First-principles data

| Formula | Symmetry | Case | Method | Remark | max. long-lived d moment (PM state) [μ_B] | Largest instantaneous d-shell magnetic moment [μ_B] |
|---|---|---|---|---|---|---|
| edgarite (Nb₃FeS₆) | P6₃22 | Zn incorporated on the Fe sublattice (Zn_Fe), sublattice concentration 1/4 | PBEsol+DMFT | doubtful: the result may owe much to the strain of another method's geometry | 1.336 | 1.977 |